Compound, Symmetry, Functional, Volume per atom [Å^3/atom]
Ni2Ba3O5, No. 64, r2SCAN+U, 17